{"compound": "La2O3", "space_group": "R-3c", "system": "electrons", "method": "r²SCAN+SOC", "thermoelectric power at 300 K and a carrier density of 1e+18 cm⁻³ [μV K⁻¹]": -439, "thermoelectric power at 300 K and a carrier density of 1e+19 cm⁻³ [μV K⁻¹]": -246, "thermoelectric power at 300 K and a carrier density of 1e+20 cm⁻³ [μV K⁻¹]": -89, "thermoelectric power at 300 K and a carrier density of 1e+21 cm⁻³ [μV K⁻¹]": -48}